Simulation summary

Compound & Case & Functional & Remark & Result \\
\hline
HBr(ads) on bare monoclinic-phase WO$_{3}$(001) & coverage 0.92 per nm², intact & r²SCAN+rVV10 & at best metastable, as a reacted form is lower in r2SCAN+rVV10 & net Bader charge on the adsorbate 0.06 e; vacuum level shift on adsorption -0.11 eV \\
CH$_{3}$OH adsorbed on Mo(110) already carrying 8.9 Cl adatoms per square nanometre & 1.12 nm² cell & rev-vdW-DF2 & - & net Bader charge on the adsorbate -0.01 e; work function change on adsorption 0.05 eV; highest harmonic wavenumber of the adsorbate 3656 cm-1 \\
Ir(CO)2 adsorbed on Si-terminated IrSi(011) (axes b < a < c) precovered with 15.3 Si per nm² & 1.57 nm² cell & rev-vdW-DF2 & the surface itself rearranges; the layer rearranges into a lower form than its reference; an adsorbed state may be short-lived; the layer is metastable & net Bader charge on the adsorbate -0.79 e; work function change on adsorption 0.06 eV; highest harmonic wavenumber of the adsorbate 2022 cm-1 \\
SiH2(NEt2)2 adsorbed on bare In0.5Ga0.5As(110) & coverage 0.51 per nm², intact & r²SCAN+rVV10 & the alloy is an ordered stand-in & net Bader charge on the adsorbate 0.04 e; vacuum level shift on adsorption -0.76 eV \\